AgSn₂Sb (R3m, No. 160)
functional: PET-OMAD-S (machine-learned potential)
isotropic shear modulus μ (Hill approximation): 9.13 GPa
VRH Young's modulus: 26.03 GPa
elastic modulus C11: 66.29 GPa
elastic modulus C12: 51.54 GPa
elastic modulus C13: 55.08 GPa
elastic modulus C33: 72.47 GPa

Hf3C2N (P-3m1)
functional: SevenNet-0 (machine-learned potential)
isotropic shear modulus μ (Hill approximation): 132.2 GPa
VRH Young's modulus: 338.4 GPa
elastic modulus C11: 426.4 GPa
elastic modulus C12: 165.4 GPa
elastic modulus C13: 177.7 GPa
elastic modulus C33: 413.5 GPa

YPtAs (P63mc)
functional: MACE-MPA-0 (machine-learned potential)
isotropic shear modulus μ (Hill approximation): 37.86 GPa
VRH Young's modulus: 102.2 GPa
elastic modulus C11: 216.7 GPa
elastic modulus C12: 138.9 GPa
elastic modulus C13: 77.06 GPa
elastic modulus C33: 108.6 GPa

Cs2GeF4Br2 (I4/mmm)
functional: DFT-PBEsol
isotropic shear modulus μ (Hill approximation): 3.89 GPa
VRH Young's modulus: 10.61 GPa
elastic modulus C11: 27.19 GPa
elastic modulus C12: 7.91 GPa
elastic modulus C13: 8.82 GPa
elastic modulus C33: 16.26 GPa

Ni₂CuAl (Pmmm, No. 47)
functional: MACE-MPA-0 (machine-learned potential)
isotropic shear modulus μ (Hill approximation): 55.38 GPa
VRH Young's modulus: 148.9 GPa
energy relative to the P4/mmm phase: 34.50 meV/atom
Poisson's ratio (Voigt–Reuss–Hill average): 0.345
longitudinal wave velocity of the polycrystalline aggregate: 5.626 km/s
S-wave velocity of the polycrystalline material: 2.740 km/s

Sr₄MnCuO₆ (C2/m, No. 12)
functional: CHGNet 0.3.0 (machine-learned potential)
isotropic shear modulus μ (Hill approximation): 40.08 GPa
VRH Young's modulus: 104.8 GPa
highest Γ-point phonon frequency of the simulation cell: 537.1 cm^-1
energy relative to the composition-weighted average of Sr₂CuO₃ and Sr₂MnO₃ in their Immm forms: -13.76 meV/atom
Poisson's ratio (Voigt–Reuss–Hill average): 0.308
longitudinal wave velocity of the polycrystalline aggregate: 5.304 km/s

MgAuAl4 (C2/m)
functional: MACE-MPA-0 (machine-learned potential)
isotropic shear modulus μ (Hill approximation): 13.75 GPa
VRH Young's modulus: 38.95 GPa
Poisson's ratio (Voigt–Reuss–Hill average): 0.416
longitudinal wave velocity of the polycrystalline aggregate: 4.253 km/s
S-wave velocity of the polycrystalline material: 1.609 km/s
Θ_D (elastic): 210.7 K

RhPtCu2Te8 (C2/m)
functional: PET-OMat-S (machine-learned potential)
isotropic shear modulus μ (Hill approximation): 19.73 GPa
VRH Young's modulus: 48.58 GPa
highest Γ-point phonon frequency of the simulation cell: 197.4 cm^-1
energy relative to the composition-weighted average of PtCuTe₄ and RhCuTe₄ in their P2/m forms: -0.875 meV/atom
Poisson's ratio (Voigt–Reuss–Hill average): 0.231
longitudinal wave velocity of the polycrystalline aggregate: 2.683 km/s